| compound | case | method | remark | result |
|---|---|---|---|---|
| a free-standing (112) film of 8 cation layers cut from tetragonal (P42/nmc) HfO2 | indexed on a 3.6 × 3.6 × 5.2 Å cell, 1×2 cell, bare | one-shot HSE06 on r2SCAN+rVV10 orbitals and geometries | not checked against measurements; it may have no barrier to the lower form; only metastable | surface energy (mean of both faces) 1.6 J/m2; energy relative to the bulk monoclinic (P21/c) phase 621.5 meV per cation |
| unsupported 5-cation-layer (111) slab cleaved from ferroelectric o-ZrO2 (Pca21) | polar axis c, with 1 × (F⁻ added on the positive face and O replaced by F on the negative face) per 46 Å² cell | LDA on r2SCAN+rVV10 geometries | not checked against measurements | surface energy (mean of both faces, relative to the crystal and free HF and H2O at 0 K) 1.0 J/m2; energy relative to the bulk monoclinic (P21/c) phase and free HF and H2O at 0 K 313.0 meV per cation; energy of the crystal that it was cut from relative to the bulk monoclinic (P21/c) phase 40.1 meV per cation; energy change from the bare film (per pair of charges put on the faces, taking up HF and giving off H2O, negative if favorable) -3.304 eV; vacuum level at the polarization's positive face minus that at its negative face 0.30 eV |
| isolated slab with 6 metal-atom layers built from bulk P21/c Hf0.5Zr0.5O2 in the (010) orientation | Hf and Zr in alternate planes, 1×2 cell, bare | LDA on r2SCAN+rVV10 geometries | not checked against measurements | surface energy (mean of both faces) 1.6 J/m2; energy relative to the bulk monoclinic (P21/c) phase 455.2 meV per cation; magnitude of the difference between its faces' vacuum levels 0.02 eV |
| unsupported ultrathin film of rutile-phase TiO2 (P42/mnm) consisting of 2 cation planes parallel to (110) | bare | one-shot HSE06 on r2SCAN+rVV10 orbitals and geometries | not checked against measurements | surface energy (mean of both faces) 0.4 J/m2 |